Simulation summary

Formula  System  Method  Remark  ΔH(298 K) relative to separated reactants [kJ mol⁻¹]
ligand-exchange intermediate for WOCl4(g) + Al(CH3)3(g) → WO(CH3)Cl3(g) + Al(CH3)2Cl(g)  S = 0, new bonds formed and old bonds not yet broken  PBE0-D3(BJ)//ωB97X-D3(BJ)  not checked against measurements  -45.2
reactant complex of the gas-phase oxidative addition Rh(Me-amd)(CO) + HCl → RhH(Me-amd)Cl(CO)  singlet; Me-amd: N,N'-dimethylacetamidinate  r2SCAN-D4//ωB97X-D3(BJ)  not checked against measurements  -74.0